Simulation summary

The reaction PhPO3H2 → C6H6O3P* + H* (by O-H scission; PhPO3H2 = phenylphosphonic acid) on OH-terminated amorphous HfO2 (6.7 OH nm⁻²) (1.19 nm² cell, gas at 10 Pa) was studied in transition-state theory on rev-vdW-DF2//r2SCAN+rVV10 (remark: this method missed its lab check on sticking probabilities; no saddle was found; one patch of a glass that a learned potential made), where its log10 of the site-normalised forward rate (s⁻¹) at 250 °C, reverse step neglected equals 4.3.
Within transition-state theory on rev-vdW-DF2//r2SCAN+rVV10, the reaction MoOCl4 → MoOCl3* + Cl* at a full inhibitor layer of pyridine (bound by pyridine → C5H4N* + ½ H2; 4.7 per nm²) on clean W(110) surface (1.48 nm² cell, gas at 10 Pa) (remark: not checked against measurements; each molecule is taken to wait as the bound ion; the adsorbed precursor is ionized, so this holds only at about one per cell; the inhibitors move aside, over an unknown barrier; with estimated vibrations) is found to have a log10 of the site-normalised forward rate (s⁻¹) at 400 °C, reverse step neglected of 3.5.